| crystal | space group | system | functional | remark | result |
|---|---|---|---|---|---|
| (OH + H)/AlN(10-10) (one Al-OH bond per top Al, one N-H bond per top N) | - | In atom (in C2H6In; bonded to 2 C, and to 2 O of the surface) of the adsorbed product of the step O-H* + InMe3 → O-InMe2* + CH4, coverage 1.08 per nm² | PBEsol ΔSCF on r2SCAN+rVV10 geometries | its lab check passed, but had no case like this; the surface is metastable, as it has a lower form; its calibration, in a metal, may not carry over; the product may have lower forms | In 3d5/2 BE (vs. E_vac of the adsorbate-free surface, one-point calibration to experiment) 449.18 eV |
| β-Si3N4(0001) with 6.0 NH2 and 6.0 NH per nm² | - | band of the rock of NH2 bonded to Hf and N (mixed with the twist of NH2 bonded to Hf and N; one mode per cell) at the reacting site after the step N-HfCl3* + N2H4 → N-HfCl2(NHNH2)* + HCl (earlier: HfCl4 binds at N-H and loses Cl as HCl), 1.5 nm² cell | r2SCAN+rVV10 | the product may have lower forms; less sure, as it couples to atoms that were held | assigned motion's contribution to the vibrational band 49 % |
| sapphire (Al2O3) | - | Zn-Zn pair (Zn_Al–Zn_Al), charge 0, spin 1, about Ci symmetry, nucleus: Zn with 6 O at 1.91 to 2.16 Å, part of the defect, 1.98 Å from the atom with the most spin, mean of 2 alike | PBEsol on HSE06 geometries | HSE06, which gave the structure, may spread the hole too far | Voronoi spin population of the atom 0.122 electrons |
| non-crystalline In-Zn oxide of metal composition In:Zn = 1:5 | - | Zn atom (with a share of the trapped electrons; neighbours O at 1.96, 2.02 and 2.04 Å; nearest metal In at 2.55 Å; 2.52 Å from the defect) at an O vacancy holding one H (charge -1; as H on metal; the missing O was bonded to 4 Zn; nearest metals Zn at 1.9 Å, Zn at 1.9 Å, Zn at 2.0 Å, Zn at 2.5 Å and In at 3.0 Å) | r²SCAN | a learned potential made the glass; it may ionize in a larger cell; metals trap two of the electrons, and in HSE06 such forms are almost never as stable as charge +1 | s-electron gain inside the atomic sphere vs. the same atom with no defect 0.08 |
| SiO2 on Si(001) under 1.5% biaxial tension | - | Si atom (bonded to 3 Si at 2.36 to 2.40 Å; 2.1 Å from the defect's centre; 3.4 Å into the Si from the interface) at a Si vacancy (charge 0; 2.1 Å into the Si from the interface) in a stack | HSE06 ΔSCF | atoms' shifts narrowly missed their lab check; one small model of the interface; atoms move off their sites; the frozen core made Si's shifts 12% too large in test molecules | Si 2p core-level binding-energy shift ΔE_B from the average peak position inside the pristine silicon -0.41 eV |
| zinc blende ZnTe | - | substitutional Sb on the Zn site (Sb_Zn), net spin 1 μB at charge 0 and 0 μB at charge -1 | DD-r2SCAN | one vibration describes it poorly; other motions may carry the capture; such barriers missed their lab check, and real ones can be far lower | ΔE_b for e⁻ capture (Marcus), initial charge state 0 0.01 eV; ΔE_b for h⁺ capture (Marcus), initial charge state -1 0.50 eV |
| monoclinic HfO2 | P21/c | Lu on Hf's site next to a vacancy of O, on the O site with 3 Hf neighbours at a mean 2.08 Å, net spin 0 μB at charge +1 and 1 μB at charge 0, in a metastable form at charge 0 | r2SCAN + one-dimensional multiphonon theory with HSE06 coupling | from an extrapolated curve; near or past the s-wave limit, so it only shows fast capture; such values missed their lab check badly, and real capture can be far faster | direct non-radiative multiphonon capture cross-section for electrons at 300 K, defect initially in charge state +1 4.8e-14 cm² |
| MgZnO2 | Pmc21 | Bi on Mg's site, an ordered alloy | DD-RSH-CAM | - | nearest-neighbour Bi–O distance, charge state +1 2.17 Å; displacement of Bi from the lattice site in charge state +1 0.04 Å |
| N on O's site near the interface of SiO2 on the polar faces of Al0.25Ga0.75N | - | 2.2 Å into the amorphous SiO2 from interface 1, the metal face, (0001), of Al0.25Ga0.75N against SiO2, at a site bonded to 2 Si | HISS | one site in one model; shallow levels aren't counted; includes a wider rearrangement of the stack | equilibrium trap charge state with the Fermi level at E_v of Al0.25Ga0.75N 2 e; stable charge state at the CBM of Al0.25Ga0.75N -1 e |
| bare wurtzite ZnO(10-10) surface | - | F atom (bonded to Mo; F-Mo 1.85 Å) of intact adsorbed MoF6, coverage 0.75 per nm² | PBEsol ΔSCF on r2SCAN+rVV10 geometries | not checked against measurements; at best metastable, as a reacted form is lower; a bond of the surface opens; less sure, as electrons probably drifted into a level that the hole pulls down | F 1s binding energy shift relative to F bonded to Mo in gas-phase MoF6 -3.63 eV |
| non-crystalline Ga-Zn oxide of metal composition Ga:Zn = 1:1 | - | O atom (bonded to 1 Ga and 3 Zn; 2.73 Å from the defect) (the lower in coupling of 2 such) at an O vacancy (charge +2; the missing O was bonded to 2 Ga and 2 Zn; nearest metals Ga at 1.8 Å, Ga at 2.0 Å, Zn at 2.1 Å, Zn at 2.6 Å and Zn at 3.4 Å) | LAK on r2SCAN geometries | such values missed their lab check; a learned potential made the glass | ¹⁷O quadrupolar coupling constant C_Q -3.68 MHz |
| GaN | No. 186 | ordered alloy with Sc substituting for 1 of 6 Ga atoms, wurtzite structure, neutral Ga5ScN6 cell of symmetry P31m, in shear on (10-10) along [-12-10], other stresses relaxed | GGA-PBEsol | - | shear stress (true) at 1.4% applied shear strain 1.14 GPa; shear stress (true) at 3.5% applied shear strain 2.85 GPa; shear stress (true) at 7% applied shear strain 5.56 GPa; shear stress (true) at 10.5% applied shear strain 8.01 GPa; shear stress (true) at 14% applied shear strain 10.1 GPa; shear stress (true) at 17.5% applied shear strain 11.8 GPa |
| bare W(110) | - | band of the W-O stretch of O bonded to Mo and W (mixed with the Mo-O stretch of O bonded to Mo and W; one mode per cell) at the reacting site before the step MoO2Cl* → MoO2* + Cl* (earlier: MoO2Cl2 dissociates at its bond to Cl), 1.1 nm² cell | GGA-PBEsol | other bonds also changed, which the equation doesn't show | mean bond distance of the stretching bonds 1.944 Å |
| amorphous 1:2:1 indium-gallium-zinc oxide | - | Zn atom (bonded to 4 O at 1.89 to 2.00 Å), defect-free, quenched sample 7 | HSE06 on r2SCAN geometries | such values missed their lab check; a learned potential made the glass | ⁶⁷Zn quadrupolar coupling constant C_Q 38.7 MHz |
| HfZrO4 | Pc | Si on Hf's site next to Ta on Hf's site, polar orthorhombic phase, Hf and Zr in alternate (001) planes, charge +1, C1 symmetry, local vibrational mode: the 2nd highest of 3, mostly of atoms other than the defect's Si | r²SCAN | - | fractional contribution to the kinetic energy of the mode from one oxygen atom located 1.67 Å from the defect silicon 0.62; fractional contribution to the kinetic energy of the mode from one oxygen atom located 1.69 Å from the defect silicon 0.13; fractional contribution to the kinetic energy of the mode from one oxygen atom located 1.64 Å from the defect silicon 0.11; fraction of the mode's kinetic energy localized on the defect's Si atom 0.09 |
| non-crystalline In-Zn oxide of metal composition In:Zn = 2:1 | - | O atom (bonded to 2 In and 2 Zn; 2.90 Å from the defect) at an O vacancy (charge 0; the missing O was bonded to 4 In; nearest metals In at 1.4 Å, In at 2.0 Å, In at 2.4 Å, In at 2.8 Å and Zn at 3.7 Å) | HSE06 on r2SCAN geometries | such values missed their lab check; a learned potential made the glass | ¹⁷O quadrupolar coupling constant C_Q 4.20 MHz |